First-principles data

compound	functional	shortest bond from adsorbate Mo to surface N [Å]	shortest bond from adsorbate Mo to surface Mo [Å]	shortest bond from adsorbate N to surface Mo [Å]	longest C-C bond length within the adsorbate [Å]	longest Mo-N bond length within the adsorbate [Å]	longest C-N bond length within the adsorbate [Å]
Mo((CH3)3CN)(N(CH3)2)2 adsorbed on Mo/N-terminated β-Mo2N(001)	rev-vdW-DF2	1.98	2.55	2.19	1.54	2.17	1.49